DFT results

Crystal; Space group; Method; E_f [eV per atom]
MgIrNiGa intermetallic; F-43m, #216; hybrid DFT (HSE06); -0.52
titanium tin sulfide (TiSn4S10); P-3m1, #164; rev-vdW-DF2; -0.68